Computed values

crystal  symmetry  system  theory  remark  result
strontium metaphosphate  P-31m  -  HSE06 hybrid DFT  -  effective mass of electrons 0.53 m_e
Nb2CuCS2  P3m1  at 10 GPa  SevenNet-0 (machine-learned potential)  -  mean atomic volume 14.0 Å3/atom
Ba2 La1 O6 Ru1  R-3  -0.75% (0001) biaxial strain  HISS  not the ground state  lowest ω_opt(Γ) (< 0 if imaginary) -30.06 1/cm
Al3 As4 Ga1 In2 P2  Cm  under 4 GPa  DD-RSH-CAM  -  computed band gap 1.49 eV
KGaGe  P63/mmc  -  DFT-LDA  without LO-TO splitting  highest optical phonon frequency at Γ 285 1/cm
CsKH2  R3m  -  MACE-MPA-0 (machine-learned potential)  -  ΔE_f -0.21 eV atom⁻¹
ZnHOF  R3m  started as R3m  r2SCAN meta-GGA  -  lowest ω_opt(Γ) (< 0 if imaginary) 163.7 1/cm; average high-frequency dielectric constant 2.576; direction-averaged n(0) 1.605; refractive index difference n_e − n_o -0.066
SrLaCuIn  F-43m  on the lattice of SrLaAuIn  vdW-DF  -  density of states N(E) averaged over approximately E_F ± 0.2 eV 0.805 states/eV per atom; mean carrier speed at the Fermi energy 3.801 10⁵ m/s
Au4 La1  I4/mmm  -  r2SCAN meta-GGA  -  c-axis resistivity–mean free path product 19.89 10⁻¹⁶ Ω m²
Ac4AsPH4Br2  C2/m  -  r2SCAN+D3(BJ)-ATM  doubtful: it includes the strain energy of another functional's geometry  energy of mixing ΔE_mix (reference states: Ac2PH2Br and Ac2AsH2Br, both in space group P-3m1) 1.300 meV per atom
Ge6 Si1 Sn1  P3m1  -  DFT (PBEsol)  without LO-TO splitting  highest optical phonon frequency at Γ 359 1/cm
Ge1 Hf1 O8 Pb2  Imm2  -  LAK  -  effective mass of electrons 0.20 m_e
Rb3KO2  P-4m2  -  DFT-LDA  -  effective mass of electrons 0.34 m_e
IrO2  P42/mnm  +2% uniaxial strain along [100], other dimensions held  DFT-LDA  -  density of states N(E) averaged over approximately E_F ± 0.2 eV 0.485 states/eV per atom; total energy per atom referenced to zero strain 4.149 meV per atom; longitudinal stress in uniaxial tension (+) or compression (−) 6.838 GPa
Hf1 Ni1 Si3 Zr1  Amm2  fixed HfTiNiSi3 cell  DFT-LDA  -  density of states N(E) averaged over approximately E_F ± 0.2 eV 0.552 states/eV per atom
Al1 As1 In3 Sb3  Cm  under uniaxial strain of -0.5% in the [100] direction  B3PW91  -  computed direct band gap 0.927 eV
Cd1 K1 P1  P-6m2  -  HLE16  doubtful  average high-frequency dielectric constant 6.788; direction-averaged n(0) 2.605
O5 Sb1 V1  P4/nmm  -  PBEsol+U+D3(BJ)-ATM  doubtful: it relaxed to a cell whose proportions differ from the given one's by over 8%; without LO-TO splitting  highest optical phonon frequency at Γ 951 1/cm
Al3 B1 N4  P-43m  -  DFT-LDA  -  static dielectric constant κ 9.5
Ag2 Au1 S4 Ti1 Tl1  P-42m  -  MACE-MPA-0 (machine-learned potential)  -  ΔE_f -0.50 eV atom⁻¹
Ti4Ta4Se3S  I4mm  -  HSE06+D3(BJ)  -  computed band gap 0.00 eV
BaMnGe  P4/nmm  -3% biaxial strain in the (100) plane  DFT-LDA  -  magnetic moment 1.03 Bohr magnetons per atom
Lu1 N2 Sc1  P3m1  -  PET-OMat-S (machine-learned potential)  -  lowest ω_opt(Γ) (< 0 if imaginary) 62.33 1/cm
2H-TaS2  P63/mmc  -  r2SCAN+D3(BJ)  -  lowest ω_opt(Γ) (< 0 if imaginary) 25.62 1/cm
Nb2GaC MAX phase  P63/mmc  +2.4% biaxial strain in the (11-20) plane  HSE06 hybrid DFT  -  computed band gap 0.00 eV
Ca1 Ga3 Zn1  I-4m2  -  MS2  -  ΔE_f -0.39 eV atom⁻¹
Be1 Bi1 O3  R3  -  DFT (PBEsol)  -  stiffness matrix element C44 -0.17 GPa
NbIr  P2/m  -  r2SCAN meta-GGA  without LO-TO splitting  highest optical phonon frequency at Γ 205 1/cm
Mg1 O6 W1 Zn2  R3  -  PET-OMat-S (machine-learned potential)  -  mean atomic volume 11.2 Å3/atom
As2 Cr1 Hf1  P-3m1  -2% (0001) biaxial strain  PET-OMat-S (machine-learned potential)  -  frequency of the highest optical mode at Γ in the computed cell 238.3 1/cm; total energy per atom referenced to zero strain 6.166 meV per atom; mean biaxial stress (tension positive) -2.344 GPa
Cd2 Se3 Zn1  P3m1  under uniaxial strain of -3% in the [0001] direction, other dimensions fixed  PET-OMAD-S (machine-learned potential)  without LO-TO splitting  highest optical phonon frequency at Γ 238 1/cm
Ag2 Ba1 Se2 Si1 Te2  C2  -  PET-OMat-S (machine-learned potential)  -  mean atomic volume 30.3 Å3/atom